Calculated properties

| compound | symmetry | case | functional | remark | result |
|---|---|---|---|---|---|
| Al$_{2}$W$_{3}$Zr$_{3}$C$_{4}$ | P3m1, no. 156 | neutral antisite W on the Zr sublattice (WZr) (site 3 of 3), 48-atom cell, chemical potentials of the pure elements | HSE06 | doubtful: it includes the strain energy of another functional's geometry | energy of formation 3.0 eV |
| PdTiSi | Pnma, no. 62 | In-for-Si substitution (InSi), substitution level 1/8 | AM05 | - | calculated HOMO-LUMO gap 0.000 eV |
| MoW$_{4}$Ta$_{2}$ | Cm, no. 8 | neutral antisite Ta on the W sublattice (TaW) (site 1 of 4), 28 atoms per supercell | HSE06 | - | density of states N(E) averaged over approximately E$_{F}$ ± 0.4 eV 0.387 states/eV per atom |
| WCa$_{2}$O$_{5}$(001) slab | C2, no. 5 | 21.5 Å thick | r2SCAN | - | ionisation energy 5.5 eV |
| Sb$_{4}$STe$_{5}$ | - | neutral antisite Sb on the Te sublattice (SbTe) (site 2 of 3) in a sheet, 40-atom cell, chemical potentials of the pure elements | HSE06 | doubtful: it includes the strain energy of another functional's geometry | energy of formation 0.9 eV |
| Mn$_{2}$CdBr$_{6}$ | P$\bar{3}$1m, no. 162 | 2D sheet, 2-layer slab | HSE06 | - | calculated energy gap 4.1 eV |
| Zr$_{4}$O | R$\bar{3}$, no. 148 | Cl-for-O substitution (ClO) (site 1 of 2), substitution level 1/6 | r2SCAN | - | lattice parameter a 5.682 angstrom; c lattice constant 31.57 angstrom; average distance from the dopant site to its 6 nearest neighbors 2.466 angstrom; change in cell volume per atom 2.516 % |
| RuLa$_{3}$Te | C2/m, no. 12 | I-for-Te substitution (ITe), substitution level 1/6 | TM | doubtful: the cells may differ in a second way, such as a distortion that only some of them made, so their differences needn't come from the stated change | density of states N(E) averaged over approximately E$_{F}$ ± 0.4 eV 0.735 states/eV per atom |